{"compound": "bare Ru(0001) slab", "system": "reaction Ru(EtCp)2 → C14H17Ru* + H* (by C-H scission; Ru(EtCp)2 = bis(ethylcyclopentadienyl)ruthenium) at a full inhibitor layer of benzotriazole (bound by benzotriazole → C6H5N3*; 1.9 per nm²), less one molecule per cell,, 1.57 nm² periodic slab model", "method": "r2SCAN+rVV10", "remark": "not checked against measurements", "TS energy relative to separated reactants [eV]": -1.31, "reaction barrier from the adsorbed state [eV]": 0.10, "increase in TS energy caused by the inhibitor, relative to the uninhibited surface, each at its best site [eV]": 0.98, "reaction energy from the separated reactants to the adsorbed products [eV]": -2.09}
{"compound": "amorphous SiO2 with 4.1×10¹⁴ OH/cm²", "system": "reaction O-H* + Hf(NMe2)4 → O-Hf(NMe2)3* + HNMe2 (Hf(NMe2)4 = tetrakis(dimethylamido)hafnium) at a full inhibitor layer of (3-aminopropyl)triethoxysilane (bound by APTES + H* → SiC7H18NO2* + C2H6O; 1.4 per nm²), 1.45 nm² periodic slab model", "method": "rev-vdW-DF2//r2SCAN+rVV10", "remark": "not checked against measurements; from a constrained structure, not a true saddle; one patch of a glass that a learned potential made; the slab has a lower form", "TS energy relative to separated reactants [eV]": -0.03, "reaction barrier from the adsorbed state [eV]": 0.56}
{"compound": "amorphous Si3N4 with 4.3 NH2 and 4.3 NH per nm²", "system": "reaction [C5H7O2]* + MoO2Cl2 → Cl* + [C5H7O2]MoO2Cl at a full inhibitor layer of acetylacetone (enol) (bound by Hacac + NH2* → C5H7O2* + NH3; 3.4 per nm²), 1.16 nm² cell", "method": "rev-vdW-DF2//r2SCAN+rVV10", "remark": "not checked against measurements; a higher saddle may lie on the way; its edge-sharing tetrahedra may be unusually reactive; one patch of a glass that a learned potential made; the slab has a lower form", "TS energy relative to separated reactants [eV]": 2.50, "reaction barrier from the adsorbed state [eV]": 3.35}
{"compound": "amorphous Al2O3 with 7.2×10¹⁴ OH/cm²", "system": "reaction O-H* + Mo(NMe2)4 → O-Mo(NMe2)3* + HNMe2 (Mo(NMe2)4 = tetrakis(dimethylamido)molybdenum) at a full inhibitor layer of aniline (bound by aniline + OH* → C6H6N* + H2O; 4.5 per nm²), 1.11 nm² periodic slab model", "method": "rev-vdW-DF2//r2SCAN+rVV10", "remark": "not checked against measurements; from a constrained structure, not a true saddle; its electronic state is in doubt; one patch of a glass that a learned potential made; other bonds change too; the slab has a lower form", "TS energy relative to separated reactants [eV]": 10.84, "reaction barrier from the adsorbed state [eV]": 11.42, "increase in TS energy caused by the inhibitor, relative to the uninhibited surface, each at its best site [eV]": 11.74}
{"compound": "TiN(111) with θ(O) = 1 at the next N sites and θ(H) = 1/3 on top of the O", "system": "reaction O-H* + HfCl4 → O-HfCl3* + HCl, 0.93 nm² periodic slab model", "method": "optB88-vdW//r2SCAN+rVV10", "remark": "r2SCAN+rVV10 missed its lab check on barriers; a higher saddle may lie on the way; other bonds change too", "TS energy relative to separated reactants [eV]": -1.07}
{"compound": "bare Cu(111)", "system": "reaction Hf(NMe2)4 → Hf(NMe2)3* + NMe2* (Hf(NMe2)4 = tetrakis(dimethylamido)hafnium) at a full inhibitor layer of iodoethane (bound by EtI → C2H5* + I*; 2.7 per nm²), less one molecule per cell,, 1.48 nm² cell", "method": "optB88-vdW//r2SCAN+rVV10", "remark": "not checked against measurements; the inhibitors move aside, over an unknown barrier", "TS energy relative to separated reactants [eV]": 0.16, "reaction barrier from the adsorbed state [eV]": 1.38, "reaction energy from the separated reactants to the adsorbed products [eV]": 0.10}
{"compound": "bare W(110) slab", "system": "reaction [C7H5O]* + HfCp(NMe2)3 → NMe2* + [C7H5O]Hf(C5H5)(NMe2)2* (HfCp(NMe2)3 = (cyclopentadienyl)tris(dimethylamido)hafnium) at a full inhibitor layer of benzaldehyde (bound by benzaldehyde → C7H5O* + ½ H2; 2.0 per nm²), 1.48 nm² periodic slab model", "method": "optB88-vdW//r2SCAN+rVV10", "remark": "not checked against measurements", "TS energy relative to separated reactants [eV]": 0.77, "reaction barrier from the adsorbed state [eV]": 1.78, "reaction energy from the separated reactants to the adsorbed products [eV]": -1.07}
{"compound": "amorphous HfO2 with 6.7×10¹⁴ OH/cm²", "system": "reaction C6H11O* + H2 → C6H12O + H* at a full inhibitor layer of 3-hexyne (bound by hexyne + H* → C6H11*; 2.5 per nm²), 1.19 nm² periodic slab model", "method": "r2SCAN+rVV10", "remark": "this method missed its lab check on layers' densities and losses; a lower path may exist; one patch of a glass that a learned potential made; the reference surface relaxed to a lower form", "TS energy relative to separated reactants [eV]": 1.52}